HSE06@PBE predicts that the ZnCdSe2(11-20) surface [R3m] (8.3 Å thick film) has an ionization energy of 6.32 eV.
DFT (r2SCAN) gives a gallium atom occupying a titanium lattice site (GaTi) in a sheet of TiZrP2Cl2 (1 out of 6) (remark: doubtful) an ionization energy of 6.41 eV.
PBE+D3+SOC gives a 2D sheet of SnGeSe4 an ionization energy of 5.78 eV.
HSE03 predicts that the Ga2InAs3(0 1 0) surface [Imm2] (12.5 Å thick film) has an ionization energy of 5.19 eV.
HSE06@PBE predicts that a sheet of Bi2Te2Se [R-3m] (3 layers) has an ionization energy of 5.13 eV.
WC predicts that the K2PtCl6-type rubidium hexachlorotitanate(1 1 1) surface (5.9 Å thick film) has an ionization energy of 6.65 eV.
DFT-PBE gives the AlSc2Li3As3I3(10-10) surface [P31m] (6.0 Å thick film) an ionization energy of 4.96 eV.
DFT (r2SCAN) predicts that the NbTaAsP(0 1 0) surface [Imm2] (3.4 Å thick film) has an ionization energy of 4.99 eV.